DFT results

magnesium cadmium telluride (Mg3CdTe4) (P-4m2); r2SCAN+rVV10; mean Bader basin volume (Mg) 7.6 Å³; mean Bader basin volume (Cd) 24.4 Å³; mean Bader basin volume (Te) 55.5 Å³
tin tantalum fluoride (SnTaF7) (P21/m); DFT-r2SCAN; mean Bader basin volume (Sn) 20.0 Å³; mean Bader basin volume (Ta) 8.6 Å³; mean Bader basin volume (F) 13.6 Å³
cesium sodium lead chloride (CsNaPbCl6) (P312); r2SCAN+rVV10; mean Bader basin volume (Cs) 39.1 Å³; mean Bader basin volume (Na) 9.0 Å³; mean Bader basin volume (Pb) 16.4 Å³; mean Bader basin volume (Cl) 35.1 Å³
CaGaSn2 intermetallic (I4/mmm); DFT-r2SCAN; mean Bader basin volume (Ca) 14.1 Å³; mean Bader basin volume (Ga) 24.5 Å³; mean Bader basin volume (Sn) 30.0 Å³
As1 P5 Y7 (Cmcm); DFT-r2SCAN; mean Bader basin volume (Y) 16.8 Å³; mean Bader basin volume (As) 38.4 Å³; mean Bader basin volume (P) 31.1 Å³
lanthanum rhodium germanide (La2Rh2Ge) (C2/c); DFT-r2SCAN; mean Bader basin volume (La) 21.9 Å³; mean Bader basin volume (Rh) 22.0 Å³; mean Bader basin volume (Ge) 21.5 Å³
Mg3Zr intermetallic (Pm-3m); DFT-r2SCAN; mean Bader basin volume (Mg) 11.5 Å³; mean Bader basin volume (Zr) 53.9 Å³
zinc manganese bromide (Zn2MnBr6) (Ibam); r2SCAN+U+rVV10; mean Bader basin volume (Zn) 13.6 Å³; mean Bader basin volume (Mn) 14.7 Å³; mean Bader basin volume (Br) 38.5 Å³
strontium holmium rhodium oxide (Sr3HoRhO6) (R-3c); DFT-r2SCAN; mean Bader basin volume (Sr) 16.2 Å³; mean Bader basin volume (Ho) 13.6 Å³; mean Bader basin volume (Rh) 11.5 Å³; mean Bader basin volume (O) 13.7 Å³
potassium europium oxide (K2EuO3) (C2/c); DFT-r2SCAN; mean Bader basin volume (K) 19.1 Å³; mean Bader basin volume (Eu) 15.0 Å³; mean Bader basin volume (O) 16.7 Å³
C7H10I2N2OSe (P-1); r2SCAN+rVV10; mean Bader basin volume (C) 8.6 Å³; mean Bader basin volume (H) 6.0 Å³; mean Bader basin volume (O) 20.0 Å³; mean Bader basin volume (N) 13.1 Å³; mean Bader basin volume (Se) 34.6 Å³; mean Bader basin volume (I) 47.1 Å³
VNiPd4 intermetallic (C2/m); DFT-r2SCAN; mean Bader basin volume (V) 10.0 Å³; mean Bader basin volume (Ni) 11.6 Å³; mean Bader basin volume (Pd) 15.7 Å³